Computed values

r²SCAN gives Si_C–Mg_Si in 4H-carborundum (on the quasi-cubic site of C and the quasi-cubic site of Si, net spin 1 μB at charge +3 and 2 μB at charge +2) (remark: it has rearranged away from the named sites; one charge is never the lowest (negative U); one vibration describes it poorly; such values missed their lab check) a Huang–Rhys factor in charge state +3, starting from the geometry of charge state +2 of 19, an effective harmonic phonon energy of the q = +3 potential energy curve in the +3/+2 configuration coordinate diagram of 19 meV, a Huang–Rhys factor in charge state +2, starting from the geometry of charge state +3 of 25, an effective harmonic phonon energy of the q = +2 potential energy curve in the +3/+2 configuration coordinate diagram of 23 meV, a full width at half maximum of the emission band at 0 K for electron capture at charge +3 of 0.29 eV and a photoluminescence linewidth at 0 K for recombination of a valence-band hole with the defect in charge state +2 of 0.27 eV.
HSE gives O_i–Zn_Si in diamond cubic elemental silicon (Fd-3m) (net spin 1 μB at charge -1 and 0 μB at charge -2) (remark: the pair isn't bound at some charges; one vibration describes it poorly; such values missed their lab check) a Huang–Rhys factor in charge state -1, starting from the geometry of charge state -2 of 16, an effective harmonic phonon energy of the q = -1 potential energy curve in the -1/-2 configuration coordinate diagram of 22 meV, a Huang–Rhys factor in charge state -2, starting from the geometry of charge state -1 of 12, an effective harmonic phonon energy of the q = -2 potential energy curve in the -1/-2 configuration coordinate diagram of 25 meV and a photoluminescence linewidth at 0 K for recombination of a valence-band hole with the defect in charge state -2 of 0.12 eV.
DD-r2SCAN gives Ge_Si–C_Si in β-trisilicon tetranitride (P63/m) (net spin 0 μB at charge -2 and 1 μB at charge -3, in a metastable form at charge -2) (remark: one charge is never the lowest (negative U); one vibration describes it poorly; from an extrapolated curve; such values missed their lab check) a Huang–Rhys factor in charge state -3, starting from the geometry of charge state -2 of 60.
r²SCAN predicts that an O_i center in w-aluminium nitride (net spin 0 μB at charge 0 and 1 μB at charge -1) (remark: one charge is never the lowest (negative U); one vibration describes it poorly; from an extrapolated curve; such values missed their lab check) has a Huang–Rhys factor in charge state -1, starting from the geometry of charge state 0 of 79.
HISS predicts that K_i–C_O in quartz (silicon(IV) oxide) (P3221) (net spin 0 μB at charge +3 and 1 μB at charge +2) (remark: it has rearranged away from the named sites; the same atoms are lower as another defect; the pair isn't bound at some charges; an unsure charge correction; one vibration describes it poorly; such values missed their lab check) has a Huang–Rhys factor in charge state +3, starting from the geometry of charge state +2 of 100, an effective harmonic phonon energy of the q = +3 potential energy curve in the +3/+2 configuration coordinate diagram of 18 meV, a Huang–Rhys factor in charge state +2, starting from the geometry of charge state +3 of 65, an effective harmonic phonon energy of the q = +2 potential energy curve in the +3/+2 configuration coordinate diagram of 33 meV and a full width at half maximum of the emission band at 0 K for electron capture at charge +3 of 0.55 eV.
HSE predicts that P_Ge–C_Ge in germanium-I (net spin 0 μB at charge +1 and 1 μB at charge 0) (remark: a lower electronic state was found; the pair isn't bound at some charges; one vibration describes it poorly; from an extrapolated curve; such values missed their lab check) has a Huang–Rhys factor in charge state 0, starting from the geometry of charge state +1 of 40.
DD-r2SCAN predicts that an O_i center in A-lanthanum(III) oxide (net spin 0 μB at charge +2 and 1 μB at charge +1, in a metastable form at charge +1) (remark: one charge is never the lowest (negative U); one vibration describes it poorly; from an extrapolated curve; such values missed their lab check) has a Huang–Rhys factor in charge state +2, starting from the geometry of charge state +1 of 40 and a Huang–Rhys factor in charge state +1, starting from the geometry of charge state +2 of 200.
DD-r2SCAN gives a Tc_Zr center in monoclinic zirconium oxide (P21/c) (net spin 1 μB at charge -2 and 2 μB at charge -3) (remark: the spin is unsure; a lower electronic state was found; one charge is never the lowest (negative U); one vibration describes it poorly; such values missed their lab check) a Huang–Rhys factor in charge state -2, starting from the geometry of charge state -3 of 67, an effective harmonic phonon energy of the q = -2 potential energy curve in the -2/-3 configuration coordinate diagram of 25 meV and an effective harmonic phonon energy of the q = -3 potential energy curve in the -2/-3 configuration coordinate diagram of 26 meV.